DFT results

Calculations on Cu2Ti (space group Fd-3m) with HSE06 yield a calculated band gap of 0.00 eV.
With r²SCAN, we obtain for GaScN2 (space group Cm) a volume of 12.5 Å³ per atom.
With PBEsol, we obtain for LiAg2AsTeSe3 (space group P1) (remark: doubtful: the gap is so narrow that the bands may be inverted) an electron effective mass of 0.11 electron masses.
With PET-MAD-S 1.6 (machine-learned potential), we obtain for ZnRb2GeSe4 (space group I-42m) a lowest optical phonon at the zone centre (negative if imaginary) of 51.64 cm⁻¹.